Computed values

Formula, Symmetry, Functional, Remark, Net magnetic moment [μB/atom]
Ga2MoO5, C2/c, r²SCAN, the magnetic order is undecided, 0.05
Ca2Cu5N3, Pmm2, r²SCAN, -, 0.01
Li5NbO4, P1, r²SCAN, -, 0.00
V2RuAg, P4/nmm, r²SCAN, -, 0.00
SrCaTiGeO6, Pc, r²SCAN, -, 0.00
Cu2InGaS4, I-4, r²SCAN, -, 0.00
Sr2Mo2N5, Pmm2, r²SCAN, -, 0.00
ZnSnMo2O6, R3, r²SCAN+U, -, 0.00